Simulation summary

ZnInGaO4 (space group R3m), Bi-on-Zn substitution | DD-RSH-CAM + a hydrogenic model with r2SCAN's band mass (remark: spin-orbit coupling matters here, and is left out; the host's gap may be too wide) | donor level (+1/0) above Ev: 4.44 eV | donor level (+1/0) below Ec: 0.03 eV
Cl on Se's site in free-standing monolayer SnSe (puckered) | r2SCAN+rVV10 (remark: the same atoms are lower as another defect; such values missed their lab check) | double acceptor level (-1/-2) above Ev: 1.59 eV | double acceptor level (-1/-2) below Ec: -0.20 eV | absolute (-1/-2) transition level (vacuum level = 0): -3.06 eV | transition level (+1/-1) above Ev: 1.04 eV | transition level (+1/-1) below Ec: 0.34 eV | absolute (+1/-1) transition level (vacuum level = 0): -3.61 eV
alpha-Si3N4 (space group P31c), As at an interstitial site | G0W0@r2SCAN + r2SCAN relaxation energies (remark: a lower state may be missing; the host's gap may be too narrow; not converged with the cell's size; not checked against measurements) | double donor level (+2/+1) above Ev: 2.29 eV | donor level (+1/0) above Ev: 3.06 eV | acceptor level (0/-1) above Ev: 3.79 eV | double acceptor level (-1/-2) above Ev: 5.37 eV | triple acceptor level (-2/-3) above Ev: 5.55 eV
zinc-blende Si0.5Ge0.5, missing Ge atom next to F at an interstitial site, an ordered alloy, net spin 0 μB at charge +1 and 1 μB at charge 0 | r2SCAN meta-GGA (remark: the same atoms are lower as another defect; one charge is never the lowest (negative U); one charge would lose its carrier to a band; this method missed its lab check) | donor level (+1/0) above Ev: -0.02 eV | donor level (+1/0) below Ec: 0.79 eV
wurtzite AlN (space group P6_3mc), Tc-on-Al substitution, in its lowest form at each charge | DD-r2SCAN (remark: not checked against measurements) | donor level (+1/0) above Ev: 3.36 eV | pressure derivative of the (+1/0) level position above the valence-band maximum: 4 meV/GPa | linear pressure coefficient of E_CBM − ε(+1/0): 40 meV/GPa
Hf on Mo's site beside a vacancy of Se in free-standing monolayer 2H-MoSe2 | r2SCAN+rVV10 + spin-orbit coupling (remark: such values missed their lab check) | donor level (+1/0) above Ev: -0.27 eV | donor level (+1/0) below Ec: 1.73 eV | absolute (+1/0) transition level (vacuum level = 0): -5.75 eV | acceptor level (0/-1) above Ev: 0.52 eV | acceptor level (0/-1) below Ec: 0.95 eV | absolute (0/-1) transition level (vacuum level = 0): -4.96 eV
ordered Hf0.5Zr0.5O2 (space group Pc), Co-on-Hf substitution, net spin 5 μB at charge 0 and 4 μB at charge -1 | HISS (remark: the same atoms are lower as another defect; this method missed its lab check) | acceptor level (0/-1) above Ev: 1.54 eV | acceptor level (0/-1) below Ec: 4.96 eV
β-SiC, Ir-on-C substitution | r2SCAN with HSE06 band edges + a hydrogenic model with r2SCAN's band mass (remark: spin-orbit coupling matters here, and is left out; less sure for a partly filled d or f shell) | donor level (+1/0) above Ev: 2.19 eV | donor level (+1/0) below Ec: 0.04 eV
Sn on Se's site in free-standing monolayer 1T-PtSe2 | r2SCAN+rVV10 + spin-orbit coupling (remark: such values missed their lab check) | donor level (+1/0) above Ev: 0.04 eV | donor level (+1/0) below Ec: 1.35 eV | absolute (+1/0) transition level (vacuum level = 0): -5.71 eV | acceptor level (0/-1) above Ev: 0.84 eV | acceptor level (0/-1) below Ec: 0.55 eV | absolute (0/-1) transition level (vacuum level = 0): -4.91 eV
ferroelectric LiNbO3 (space group R3c), Ge on Li's site | r2SCAN with HSE06 band edges (remark: the host's gap is unsure) | transition level (+3/+1) above Ev: 4.16 eV | transition level (+3/+1) below Ec: 0.88 eV
2H-MoS2 (space group P63/mmc), Ni on Mo's site | HSE06 hybrid DFT (remark: a charge may not be stable; less sure for a partly filled d or f shell; a lower state may be missing; this method missed its lab check) | acceptor level (0/-1) above Ev: 0.48 eV | acceptor level (0/-1) below Ec: 0.97 eV | double acceptor level (-1/-2) above Ev: 1.29 eV | double acceptor level (-1/-2) below Ec: 0.16 eV | transition level (-2/-4) above Ev: 1.31 eV | transition level (-2/-4) below Ec: 0.14 eV
rutile MgF2, Ge-on-Mg substitution | r2SCAN with HSE06 band edges (remark: the host's gap may be too narrow) | acceptor level (0/-1) above Ev: 8.86 eV | acceptor level (0/-1) below Ec: 0.61 eV
ferroelectric orthorhombic ZrO2, Ga-on-Zr substitution | r2SCAN with HSE06 band edges (remark: may be too deep; the host's gap may be too narrow; the carriers probably lie mostly on the host's atoms; this method missed its lab check) | transition level (+1/-1) above Ev: 1.09 eV | transition level (+1/-1) below Ec: 4.41 eV
hexagonal La2O3, Zr-on-La substitution, net spin 0 μB at charge +1 and 1 μB at charge 0, in a metastable form at charge +1 | r2SCAN meta-GGA (remark: this method missed its lab check) | donor level (+1/0) above Ev: 4.00 eV | donor level (+1/0) below Ec: 0.23 eV
In on Mo's site in free-standing monolayer 2H-MoTe2 | r2SCAN+rVV10 (remark: such values missed their lab check) | donor level (+1/0) above Ev: -0.15 eV | donor level (+1/0) below Ec: 1.32 eV | absolute (+1/0) transition level (vacuum level = 0): -5.23 eV | acceptor level (0/-1) above Ev: 0.75 eV | acceptor level (0/-1) below Ec: 0.42 eV | absolute (0/-1) transition level (vacuum level = 0): -4.32 eV
monoclinic As2Se3 (space group P2_1/c), H at an interstitial site | G0W0@r2SCAN + r2SCAN+rVV10 relaxation energies (remark: a lower state may be missing; not converged with the cell's size; not checked against measurements) | transition level (+1/-1) above Ev: 1.19 eV
Zr_W–H_ad defect pair in a free-standing trigonal-prismatic (2H) WSe2 monolayer | r2SCAN+rVV10 (remark: depends on the cell's size; the same atoms are lower as another defect; such values missed their lab check) | donor level (+1/0) above Ev: -0.25 eV | donor level (+1/0) below Ec: 1.95 eV | absolute (+1/0) transition level (vacuum level = 0): -5.60 eV
α-Ga2O3 (space group R-3c), P-on-O substitution | r2SCAN with HSE06 band edges (remark: the host's gap may be too narrow; this method missed its lab check) | transition level (+3/+1) above Ev: 2.90 eV | transition level (+3/+1) below Ec: 1.73 eV | transition level (+1/-1) above Ev: 3.31 eV | transition level (+1/-1) below Ec: 1.33 eV
MgO (space group Fm-3m), B on Mg's site next to N on O's site, in its lowest form at each charge | HSE06 hybrid DFT (remark: not checked against measurements) | transition level (0/-2) above Ev: 6.22 eV | pressure derivative of the (0/-2) level position above the valence-band maximum: 40 meV/GPa | linear pressure coefficient of E_CBM − ε(0/-2): 25 meV/GPa
GeAsSe (space group Pnna), Ni at an interstitial site | G0W0@r2SCAN + r2SCAN+rVV10 relaxation energies (remark: a lower state may be missing; less sure for a partly filled d or f shell; not converged with the cell's size; not checked against measurements) | donor level (+1/0) above Ev: 1.04 eV
anatase TiO2 (space group I41/amd), Br on O's site | DD-RSH-CAM (remark: an unsure finite-size correction; this method missed its lab check) | transition level (+7/+5) above Ev: 1.54 eV | transition level (+7/+5) below Ec: 3.12 eV
ordered Ga0.125Al0.875N (space group Cm), As-on-N substitution, an ordered alloy, on the 2a site with 3 Al + 1 Ga neighbours at a mean 1.91 Å | DD-RSH-CAM (remark: an unsure finite-size correction) | transition level (+6/+1) above Ev: 0.87 eV | transition level (+6/+1) below Ec: 5.12 eV
wurtzite GaN, P-on-N substitution next to a P-on-N substitution, in its lowest form at each charge | r2SCAN meta-GGA (remark: not checked against measurements) | transition level (+2/0) above Ev: 0.29 eV | pressure derivative of the (+2/0) level position above the valence-band maximum: 4 meV/GPa | linear pressure coefficient of E_CBM − ε(+2/0): 32 meV/GPa
Zr_W point defect in suspended monolayer 2H-WTe2 | r2SCAN+rVV10 (remark: such values missed their lab check) | double acceptor level (-1/-2) above Ev: 1.10 eV | double acceptor level (-1/-2) below Ec: 0.07 eV | absolute (-1/-2) transition level (vacuum level = 0): -3.77 eV